First-principles data

the Rb3BaSrTaO6 (10-1) surface (space group C2, no. 5) was studied in G0W0 from r2SCAN, with the vacuum from r2SCAN, where its ionisation energy by G0W0 at the most stable face equals 4.73 eV and its electron affinity by G0W0 equals -0.34 eV.

Within r2SCAN+rVV10, Sr2Pb6La4V5S22 (space group P-1, no. 2) is found to have a largest atomic moment of 1.54 μB, a magnetisation of 0.00 T and a lead of parallel spins over the best other order of -3 meV per magnetic atom.